{"compound": "orthorhombic MnFeCo2Ni4", "space_group": "Pmm2", "method": "MEAM (force field)", "lowest q = 0 optical phonon frequency ν_opt (minus sign if imaginary) [cm⁻¹]": 152.6}
{"compound": "Li2AgCd", "space_group": "F-43m", "method": "PET-OMat-S (machine-learned potential)", "lowest q = 0 optical phonon frequency ν_opt (minus sign if imaginary) [cm⁻¹]": 112.4}
{"compound": "Li2TaNbO6", "space_group": "Pmm2", "method": "SevenNet-l3i5 (machine-learned potential)", "lowest q = 0 optical phonon frequency ν_opt (minus sign if imaginary) [cm⁻¹]": 78.36}
{"compound": "trigonal ordered Ga0.5Al0.5P", "space_group": "P3m1", "method": "DFT (PBE)", "lowest q = 0 optical phonon frequency ν_opt (minus sign if imaginary) [cm⁻¹]": 66.96}
{"compound": "Ca4Bi2PN", "space_group": "Amm2", "method": "PET-MAD-S 1.6 (machine-learned potential)", "lowest q = 0 optical phonon frequency ν_opt (minus sign if imaginary) [cm⁻¹]": -98.63}
{"compound": "CoPtNi2", "space_group": "Cmmm", "method": "EAM (force field)", "lowest q = 0 optical phonon frequency ν_opt (minus sign if imaginary) [cm⁻¹]": 88.48}
{"compound": "trigonal In2S2Se", "space_group": "P-3m1", "method": "PBE+D3(BJ)", "lowest q = 0 optical phonon frequency ν_opt (minus sign if imaginary) [cm⁻¹]": -125.4}
{"compound": "orthorhombic NaNO2", "space_group": "Imm2", "system": "-0.8% axial strain in the [001] direction", "method": "MACE-MPA-0+D3(BJ) (machine-learned potential)", "lowest q = 0 optical phonon frequency ν_opt (minus sign if imaginary) [cm⁻¹]": 138.9}